GGA-PBEsol run on Pb2LaBiO6 (space group C2/m, no. 12) (remark: without LO-TO splitting) finished: ω_max(Γ) = 597 cm-1
HSE run on LiCN (space group Pnma, no. 62) finished: longest Li bond length in the first coordination shell = 2.150 Å
PET-OMat-S (machine-learned potential) run on Ta5C3P2 (space group R-3m), -3% uniaxial strain along [0001] finished: mean atomic volume = 13 Å3/atom
PET-OMat-S (machine-learned potential) run on MnFe14Co (space group Cmmm) finished: VRH shear modulus G = 83.56 GPa, Young's modulus (Voigt–Reuss–Hill average) = 210.1 GPa, Poisson's ratio from the Hill-averaged bulk and shear moduli = 0.257, v_L (polycrystal) = 5.595 km/s, isotropic aggregate V_S = 3.199 km/s, Debye temperature from elastic constants = 470.4 K
r²SCAN run on Cs2KSnOF5 (space group I4mm, no. 107) finished: single-crystal elastic constant C33 = 60.88 GPa, single-crystal elastic constant C44 = 15.82 GPa, Poisson's ratio from the Hill-averaged bulk and shear moduli = 0.278, v_L (polycrystal) = 3.650 km/s, isotropic aggregate V_S = 2.026 km/s, Debye temperature from elastic constants = 249.0 K
PET-OMAD-S (machine-learned potential) run on MgWSe4 (space group P2/c) finished: mean atomic volume = 23 Å3/atom
r²SCAN run on PbBeSSe (space group Cm) finished: CBM effective mass = 0.64 m_e
PET-OMat-S (machine-learned potential) run on NbPt2 (space group Fd-3m, no. 227) (remark: without LO-TO splitting) finished: ω_max(Γ) = 288 cm-1
LDA run on MgLa2SnO6 (space group R-3, no. 148) finished: E_f = -3.2 eV per atom
LDA run on HgCN2 (space group P21/c, no. 14) (remark: doubtful: it includes the strain energy of another functional's geometry) finished: E_f = 0.2 eV per atom; vs lab value: HgCN2 (phase not stated): formation enthalpy = 276 kJ/mol (298 K)
r2SCAN+D3(BJ) run on C14H10Cl4FeO2S7 (space group P-1, no. 2), at 4 GPa finished: cell length a = 6.808 Å, lattice parameter b = 8.847 Å, length of lattice vector c = 16.21 Å, mass per unit volume = 2.334 g cm⁻³, mean nearest-neighbour distance = 1.422 Å, distance from hydrogen to the closest atom in its first coordination shell = 1.077 Å
optB86b-vdW run on ZrS3 (space group Cmcm, no. 63), at 4.5 GPa finished: theoretical minimum vertical band gap = 0.711 eV; vs lab value: ZrS3 (ZrSe3 type, P21/m) at ambient pressure: smallest direct gap = 2.57 eV (single crystal, E perpendicular to b, optical absorption)
r²SCAN run on RbLaAs (space group Imm2, no. 44), on the lattice of KLaAs finished: DOS near E_F (about ±0.2 eV) = 0.555 states/eV per atom
HSE06+D3(BJ) run on ScInSe3 (space group R3m, no. 160), on the lattice of YInSe3 finished: theoretical minimum vertical band gap = 1.518 eV
r2SCAN+rVV10 run on Ge3Sc2Se3Te3 (space group R3m, no. 160) finished: mean atomic volume = 27 Å3/atom
MS1 run on LuScGe2O7 (space group C2, no. 5) finished: harmonic average of the effective mass of holes over crystal directions = 2.423 m_e